First-principles data

crystal; case; theory; result
the intermediate in the aqueous cleavage of the Si-O bond of Si(C(CH3)3)(CH3)2-OSiH3 (a cluster model of a silylated oxide or low-k film) by OH⁻; "3 further explicit waters, etchant at 1 mol/L, associative path; at this point: adduct"; ωB97M-V/SMD//B3LYP-D4; "Si-O Wiberg bond order (bond to the leaving group) 0.48; intrinsic atomic orbital charge on the central Si 1.48 e; intrinsic atomic orbital charge on the leaving O -1.04 e"
second intermediate in Si–O bond cleavage of SiH₂(GeH₃)-OH (SiGe cluster model) by HF in water; "3 further explicit waters, etchant at 1 mol/L, associative path; at this point: adduct"; ωB97M-V/SMD//B3LYP-D4; "Si-O Wiberg bond order (bond to the leaving group) 0.26; intrinsic atomic orbital charge on the central Si 0.94 e; intrinsic atomic orbital charge on the leaving O -0.75 e; Si-F Wiberg bond order (new bond) 0.49"
the third transition state in the aqueous cleavage of the Si-O bond of Si(OH)F2-OSi(OH)3 (a cluster model of SiO2) by HF with H3PO4; "3 further explicit waters, etchant at 1 mol/L, its parts already together, associative path; at this point: Si-O breaks"; ωB97M-V/SMD//B3LYP-D4; "Si-O Wiberg bond order (bond to the leaving group) 0.24; intrinsic atomic orbital charge on the central Si 2.06 e; intrinsic atomic orbital charge on the leaving O -0.88 e"
the first intermediate in the aqueous cleavage of the Si-O bond of SiF3-OHf(OH)3 (a cluster model of a silicate of Hf) by HF2⁻; "3 further explicit waters, etchant at 1 mol/L, associative path; at this point: adduct"; ωB97M-V/SMD//B3LYP-D4; "Si-O Wiberg bond order (bond to the leaving group) 0.76; intrinsic atomic orbital charge on the central Si 2.03 e; intrinsic atomic orbital charge on the leaving O -0.95 e"
TS3 of the acid hydrolysis of the Si-O bond in SiF₃-OSiH₃ (a SiO₂ cluster model) with H₃O⁺ in water; "1 further explicit water, etchant at 1 mol/L, associative path; at this point: Si-O breaks"; ωB97M-V/SMD//B3LYP-D4; "Si-O Wiberg bond order (bond to the leaving group) 0.21; intrinsic atomic orbital charge on the central Si 2.10 e; intrinsic atomic orbital charge on the leaving O -0.85 e"
first transition state in the aqueous cleavage of the Si-O bond of Si(OSi(OH)3)2(OH)-OSi(OH)3 (a cluster model of SiO2) by water (helped by H3PO4); "3 further explicit waters, etchant at 1 mol/L, associative path; at this point: Si-O forms"; ωB97M-V/SMD//B3LYP-D4; "Si-O Wiberg bond order (bond to the leaving group) 0.58; intrinsic atomic orbital charge on the central Si 1.91 e; intrinsic atomic orbital charge on the leaving O -1.00 e; Si-O Wiberg bond order (forming bond) 0.23"
1st TS of Si-O scission in SiO₂ wet etching (etchant H₃PO₄, water solvent, cluster model Si(OH)F₂-OSiH₃); "4 further explicit waters, etchant at 1 mol/L, associative path; at this point: Si-O forms"; ωB97M-V/SMD//B3LYP-D4; "Si-O Wiberg bond order (bond to the leaving group) 0.73; intrinsic atomic orbital charge on the central Si 2.00 e; intrinsic atomic orbital charge on the leaving O -1.02 e; Si-O Wiberg bond order (forming bond) 0.22"
the second transition state in the aqueous cleavage of the Si-O bond of Si(OSiH3)(OH)2-OH (a cluster model of SiO2) by two HF; "3 further explicit waters, etchant at 1 mol/L, its parts already together, associative path; at this point: 3 H transfers"; ωB97M-V/SMD//B3LYP-D4; "Si-O Wiberg bond order (bond to the leaving group) 0.68; intrinsic atomic orbital charge on the central Si 1.93 e; intrinsic atomic orbital charge on the leaving O -0.87 e"
fourth transition state in the aqueous cleavage of the Si-O bond of SiF3-OSn(OH)3 (a cluster model of a silicate of Sn) by OH⁻; "3 further explicit waters, etchant at 1 mol/L, associative path; at this point: H transfer"; ωB97M-V/SMD//B3LYP-D4; "Si-O Wiberg bond order (bond to the leaving group) 0.45; intrinsic atomic orbital charge on the central Si 1.95 e; intrinsic atomic orbital charge on the leaving O -0.84 e"
second transition state in the aqueous cleavage of the Si-O bond of Si(CH3)2(OH)-OSiH3 (a cluster model of a low-k organosilicate) by water (helped by NH3); "3 further explicit waters, etchant at 1 mol/L, associative path; at this point: Si-O breaks"; ωB97M-V/SMD//B3LYP-D4; "Si-O Wiberg bond order (bond to the leaving group) 0.26; intrinsic atomic orbital charge on the central Si 1.67 e; intrinsic atomic orbital charge on the leaving O -1.04 e"
the second intermediate in the aqueous cleavage of the Si-O bond of Si(OH)3-OB(OH)3⁻ (a cluster model of borosilicate glass) by HF2⁻ with NH4⁺; "3 further explicit waters, etchant at 1 mol/L, its parts already together, associative path; at this point: adduct"; ωB97M-V/SMD//B3LYP-D4; "Si-O Wiberg bond order (bond to the leaving group) 0.31; intrinsic atomic orbital charge on the central Si 1.91 e; intrinsic atomic orbital charge on the leaving O -0.73 e; Si-F Wiberg bond order (new bond) 0.52"
the first intermediate in the aqueous cleavage of the Si-O bond of Si(C(CH3)3)(OH)2-OSiH3 (a cluster model of a low-k film or a silane's monolayer) by HF with H3O⁺; "3 further explicit waters, etchant at 1 mol/L, its parts already together, associative path; at this point: adduct"; ωB97M-V/SMD//B3LYP-D4; "Si-O Wiberg bond order (bond to the leaving group) 0.71; intrinsic atomic orbital charge on the central Si 1.79 e; intrinsic atomic orbital charge on the leaving O -1.01 e; Si-F Wiberg bond order (new bond) 0.50"